HCOOH* → HCOO* + H* on Cp-precovered Ir(111) (1.9 Cp/nm²), 1.61 nm² cell; rev-vdW-DF2 (remark: this method missed its lab check on clean surfaces' barriers; the layer has a lower arrangement that the search missed; the clean surface's cell may differ in width); E_TS(covered) − E_TS(clean), both relative to the gas phase -0.10 eV
the reaction Rh(C2H4)2(Cp)* → Rh(C2H4)2* + (Cp)* on Rh(111) precovered with 5.1 O per nm², 1.57 nm² cell; optB88-vdW//rev-vdW-DF2 (remark: the same calculation in rev-vdW-DF2 missed its lab check on clean surfaces' barriers; the clean surface's value is doubtful; only an estimate, as no saddle converged); E_TS(covered) − E_TS(clean), both relative to the gas phase 0.41 eV